Task: estimate the r2SCAN with HSE06 band edges result for a fluorine interstitial (F_{i}) in calcium nitride fluoride (Fd-3m) (under the most favorable growth conditions for the defect).
Answer: formation energy in the +2 charge state with the Fermi level at the valence band maximum -0.04 eV and formation energy in the 0 charge state with the Fermi level at the valence band maximum 0.56 eV

Task: estimate the r2SCAN with HSE06 band edges result for phosphorus at the oxygen position (P_{O}) in bixbyite indium(III) oxide (Ia-3) (under the most favorable growth conditions for the defect) (remark: further charges may be stable).
Answer: formation energy in the +3 charge state with the Fermi level at the valence band maximum -2.91 eV and formation energy in the +1 charge state with the Fermi level at the valence band maximum 1.36 eV

Q: What does r2SCAN+rVV10 with HSE06 band edges give for niobium at the zirconium position (Nb_{Zr}) in ZrSnF6 (P2/c) (under the most favorable growth conditions for the defect)?
A: The formation energy in the +1 charge state with the Fermi level at the valence band maximum is -2.36 eV, the formation energy in the 0 charge state with the Fermi level at the valence band maximum is 0.38 eV and the formation energy in the -1 charge state with the Fermi level at the valence band maximum is 4.36 eV.

Q: What does r2SCAN with HSE06 band edges give for niobium at the tungsten position (Nb_{W}) in yttrium oxytungstate (P2_12_12_1) (under the most favorable growth conditions for the defect)?
A: The formation energy in the 0 charge state with the Fermi level at the valence band maximum is 1.90 eV and the formation energy in the -1 charge state with the Fermi level at the valence band maximum is 3.14 eV.